First-principles data

## tetragonal Cu2ZnHfS4 in I-42m, no. 121, +1.6% biaxial strain in the (001) plane
GGA-PBEsol results
remark: doubtful
total (electronic + ionic) dielectric constant: 11

## Ti3CuRh2 in P4/mmm
r²SCAN results
average volume per atom: 15 Å3/atom